First-principles data

[HSE] interstitial In near the interface of amorphous Al2O3 on amorphous InGaZn4O7, 4.5 Å into the amorphous Al2O3 from interface 2, bonded to 6 O at charge +3, bonded to 1 Al + 1 O at charge +1 (remark: one site in one model; shallow levels aren't counted): stable charge across the gap of amorphous InGaZn4O7 = 3 e
[HSE] Zn_i near the a-HfO2/a-InGaZn4O7 interface, 0.5 Å into the amorphous HfO2 from interface 2, bonded to 5 O at charge +2 (remark: one site in one model; shallow levels aren't counted): stable charge across the gap of amorphous InGaZn4O7 = 2 e